We ran rev-vdW-DF2 on Si$_2$H$_6$* → SiH$_3$SiH$_2$* + H* on Mo(321) already carrying 5.4 × 10¹⁴ Si adatoms/cm² (surface cell area 1.11 nm²) (remark: this method missed its lab check on clean surfaces' barriers) and found that its transition-state energy referenced to the vapour-phase reactant is -2.82 eV.
We ran optB86b-vdW on a bilayer of WSiGeN4 (N-Si-N-W-N-Ge-N from the bottom) on WSi2N4 in AbBcBbA BcCaCcB stacking (stacking sequence read from the bottom up, capital letters denote anions, lattice-matched by strain) (remark: not checked against measurements) and found that its E$_v$ vs. top-surface vacuum level is -5.611 eV and its conduction band minimum relative to the top vacuum level is -3.905 eV.